monoclinic C7H9FO2 (#15)
functional: r2SCAN+rVV10
nearest-neighbour bond length d(C–H): 1.08 Å
nearest-neighbour bond length d(C–O): 1.22 Å
nearest-neighbour bond length d(C–F): 1.40 Å